Computed values

| Formula | Space group | Case | Theory | Displacement of Re from the lattice site [Å] |
|---|---|---|---|---|
| 3C-silicon carbide | F-43m | Re-for-Si substitution, charge +1, 2 unpaired electrons | r²SCAN | 0.00 |